With r2SCAN meta-GGA, we obtain for the point defect V<sub>Cd</sub><sup>0</sup> in Cd<sub>2</sub>GeAs<sub>4</sub> (space group Pnma) a change in net magnetic moment per vacancy of 0.00 μ_B.
With r²SCAN+rVV10, we obtain for BiCo<sub>3</sub>C<sub>9</sub>O<sub>9</sub> (space group P6<sub>3</sub>mc) a ρ<sub>calc</sub> of 3.03 g cm⁻³, an E<sub>hull</sub> (compound itself excluded from the hull) of 351 meV per atom and an E<sub>coh</sub> of 5.75 eV per atom.
With r2SCAN meta-GGA, we obtain for LuCoGa (space group Pnma) a formation enthalpy of -0.46 eV per atom.
Calculations on RbZr<sub>2</sub>OTeSe (space group P4/mmm) with r²SCAN+rVV10 yield a mean atomic volume of 25.0 Å³ per atom.
With r2SCAN meta-GGA, we obtain for GaNb5O12 (space group P-1) a magnetic moment of 0.00 Bohr magnetons per atom.
With HSE06 hybrid DFT, we obtain for CsNbTeO<sub>6</sub> (space group P4<sub>1</sub>22) a calculated band gap of 3.80 eV.
With r²SCAN+rVV10, we obtain for Na<sub>2</sub>ZnH<sub>2</sub>Te (space group Pnma) a formation enthalpy of -0.48 eV per atom.
Calculations on TaW2Si (space group P4/nmm) with r2SCAN meta-GGA yield a magnetic moment of 0.00 Bohr magnetons per atom.